HSE gives matlockite-type SrClF (space group P4/nmm) a calculated minimum direct band gap of 7.37 eV.